Computed values

NiHfTeO$_6$ (space group P-31c) by r2SCAN+U => quadrupole coupling size (O) 6.81 MHz, highest NQR line (O) 1.94 MHz